First-principles data

compound	symmetry	method	density of states within about 0.2 eV of the Fermi level [states/eV per atom]
La₃B₂C₂N₂	C2/m, no. 12	rMS-RPBEl	0.223